DFT results

crystal  symmetry  system  method  volume [Å³/atom]
HfSiSm  I4/mmm  -  SevenNet-l3i5 (machine-learned potential)  23.6
CoNiRu3Si5  P4mm  8 GPa  MACE-MPA-0 (machine-learned potential)  11.6